Calculated properties

cubic BP (space group F-43m), pure shear stress on the (111) plane in the [-1-12] direction; r²SCAN; stored elastic energy under 21% shear deformation: 276.0 meV/atom; stored elastic energy under 24.5% shear deformation: 372.6 meV/atom; stored elastic energy under 26.2% shear deformation: 423.8 meV/atom; stored elastic energy under 28% shear deformation: 474.7 meV/atom; stored elastic energy under 31.5% shear deformation: 560.6 meV/atom
a 6-layer stack of WS2 in AbA CaC AbA BcB AbA BcB stacking, sites lettered from the bottom, anions in capitals; optB86b-vdW (remark: not checked against measurements); lattice const. (fixed to the 1L value): 3.168 Å; Δφ (electrostatic potential in vacuum, above minus below): -57.7 mV; out-of-plane 2D polarization (positive upward): -0.511 pC/m
bond-cleaving attack of HF, accompanied by H3PO4, on the Si–N bond of the Si3N4 cluster model Si(OH)2F-NHSiH3 in water, 3 additional explicit water molecules, 1 M preassociated etchant, associative pathway; LC-ωPBE-D3(BJ)/SMD//B3LYP-D4 (remark: this method missed its lab check); reactant-complex free energy at 25 °C, referenced to the free reactants: 12.0 kJ/mol; Gibbs free energy of the first transition state (Si-O bond formation) relative to the separated reactants at 25 °C: 46.9 kJ/mol; relative Gibbs energy of intermediate 1 (adduct, 25 °C, separated reactants = 0): -0.5 kJ/mol; ΔG(TS2, Si–F formation + H transfer) vs. separated reactants at 25 °C: 43.2 kJ/mol; second-intermediate free energy referenced to the free reactants (adduct, 25 °C): -15.9 kJ/mol; ΔG(TS3, Si–O cleavage) vs. separated reactants at 25 °C: 9.1 kJ/mol
product complex of the gas-phase protolysis Ir(acac)(CO)2 + HBr → IrBr(CO)2 + Hacac, singlet; Hacac: acetylacetone (enol), acac: acetylacetonate; ωB97X-D3(BJ); H–O separation for the bond created by the reaction: 0.99 Å; H-O Mayer bond order (bond formed by the reaction): 0.91
gas-phase formation of Sn(CH3S)(CH3)3 and CH4 from Sn(CH3)4 and CH3SH by protonolysis; CCSD(T)//ωB97X-D3(BJ) (remark: the same calculation in ωB97M-V missed its lab check on activation energies; its basis overbinds saddles with such heavy atoms, so the barrier is probably too low); enthalpy of activation at 298 K (singlet pathway, from separated reactants): 159.0 kJ/mol
tetragonal (P42/nmc) HfO2 with Sr on 3.12% of the cation sites and Nb on 6.25% of the cation sites, stress-free, one quasi-random Hf29Nb2SrO64 cell; r2SCAN+rVV10 (remark: the tetragonal cell is distorted, and is tetragonal only on average); ⟨Z*⟩ of Nb: 6.27 e; ⟨Z*⟩ of Hf: 5.28 e; ⟨Z*⟩ of Sr: 2.58 e; ⟨Z*⟩ of O: -2.63 e
alpha-quartz GeO2, Vac_{O}–Y_{Ge} pair, charge +1, atom: O with 1 Ge at 1.71 Å and 1 Y at 2.07 Å, 2.1 Å from the defect; r2SCAN ΔSCF (remark: such values missed their lab check); O 1s binding energy shift with respect to the pristine bulk: -1.09 eV; initial-state O 1s binding-energy shift with respect to the pristine crystal: -0.94 eV; final-state relaxation contribution to the O 1s BE shift from the perfect-lattice value: -0.15 eV
gaseous CdC14H28N2S4 in the saturated vapor over solid Cd2(C7H14NS2)4 (C7H14NS2 has SMILES CC(C)N(C(=S)[S-])C(C)C), P21/c molecular crystal with 2 formula units in the primitive unit cell; PBE0-D4//rev-vdW-DF2 (remark: the same calculation in rev-vdW-DF2 missed its lab check on differences between like compounds; melting and decomposition are ignored; this method overstates metal-organics' vapor pressures, on average over tenfold); vapour-phase mole fraction at the temperature where the vapour pressure reaches 1 Torr: 1
shorted capacitor of wurtzite Al0.67Sc0.33N (0001) on Pt(111) and under Zr-ended ZrN(111), 8 cation planes thick, ordered alloy with zigzag chains of the rarer cation, fcc Pt and rock-salt ZrN strained to fit the film, abrupt single-domain model, polarized toward the top interface, at the interface that the polarization points away from; r2SCAN+rVV10 (remark: not checked against measurements); number of contacts per unit area between film N and electrode Pt atoms: 10.9 per nm²; shortest N(film)–Pt(electrode) distance: 2.10 Å; average length of interfacial contacts between N atoms of the film and Pt atoms of the electrode: 2.14 Å; number of contacts per unit area between film Sc and electrode Pt atoms: 14.5 per nm²; shortest Sc(film)–Pt(electrode) distance: 2.64 Å; average length of interfacial contacts between Sc atoms of the film and Pt atoms of the electrode: 3.29 Å
extra Cs atom in porous organosilicate dielectric (SiCOH) with 2 CH3 : 3 Si, εF = Eg/2, referenced to the VBM; DD-PBE0 on r2SCAN geometries (remark: not checked against measurements; the glass is a bond-switching model); equilibrium charge state: 1 e
rearranged form of amorphous HfO2 with F, then modified (O replaced by 2 F: 1.7 per nm²), recoil ejection of HfF from the surface, outward normal recoil of the entire HfF group, E = 16.27 eV (1 Hf-O + 6 Hf-F bonds to the substrate, Hf depth 1.76 Å from the topmost atom), 1.19 nm² lateral cell, 0 K, 1 trajectory, ejected fragment = kicked atoms + ligands carried along − any that split off; r2SCAN molecular dynamics (remark: may be off, as the trajectory didn't conserve energy well; a learned potential made the glass); magnetization inside the outgoing fragment's atomic spheres at 143.41 fs: 0.00 μ_B; magnetization inside the outgoing fragment's atomic spheres at 166.9 fs: 0.00 μ_B; magnetization inside the outgoing fragment's atomic spheres at 193.82 fs: 0.00 μ_B
α-cristobalite SiO2(101) with 4.9 single silanols per nm², band of the bend of OH bonded to Hf and Si (one mode per cell) at the reacting site before the step O-HfBr3* + H → O-HfBr2* + HBr (earlier: HfBr4 binds at O-H and loses Br as HBr), 1.6 nm² cell; PBEsol (remark: not checked against measurements; rough, from few k-points); total in-plane IR intensity per cell (both components added): 130 km/mol
fluorine substituting for sulfur in a free-standing black-phosphorus-like puckered SnS monolayer; dielectric-dependent range-separated hybrid r2SCAN (remark: such values missed their lab check); transition level ε(1-/1+) measured from the VBM: 1.99 eV; transition level ε(1-/1+) measured down from the CBM: 1.09 eV; (+1/-1) transition level referenced to vacuum: -3.68 eV
wurtzite GaN (space group P63mc), Cd on Ga's site next to Fe on Ga's site, charge 0, spin 2, about C1 symmetry, nucleus: Ga with 4 N at 1.93 to 1.97 Å, 3.19 Å from the atom with the most spin; r2SCAN on HSE06 geometries (remark: the isotropic part lacks core polarization; in a test radical the isotropic part was over 25% off the all-electron value); Fermi contact term for ⁶⁹Ga: 14.0 MHz; axial hyperfine coupling constant b of ⁶⁹Ga (with A∥ = a + 2b): 1.43 MHz
reaction Si2H6* + F* → SiH3SiH2* + HF* on Si-terminated PtSi(011) (axes b < a < c) precovered with 5.1 F per nm², lateral cell area: 1.58 nm²; RPBE//rev-vdW-DF2 (remark: the surface itself rearranges; only an estimate, as no saddle converged; the clean surface's value is doubtful); transition-state destabilisation relative to the clean surface, both energies referenced to the gas (positive = less stable): 2.20 eV
clean (1-102) face of α-phase Al2O3, etch step COF2(g) → COF (on 1 Al and 1 O) + F (on 1 Al) (COF2 breaking its C-F bond), 1.22 nm² slab model; r2SCAN+rVV10 (remark: charges from the smooth valence density); overall Bader (AIM) charge on the atoms of gas-phase origin with the products adsorbed on the surface: -0.34 e